Calculations on Pb3CdTe4 (space group Pmmm) (+1% biaxial strain in the (001) plane) with GFN1-xTB (tight binding) yield an atomic volume of 30.2 A^3/atom.